First-principles data

Q: What does r2SCAN+rVV10 give for the reaction MoF6 → MoF5* + F* on pristine TiN(100) (cell footprint 1.16 nm²) (remark: a structure isn't fully relaxed)?
A: The d_TS(Mo–F) of the bond cleaved in the reaction is 2.56 angstrom, the lower bound on ν_imag of the transition state is 210 1/cm and the ZPE(TS) − ZPE(separated reactants) is 0.00 eV.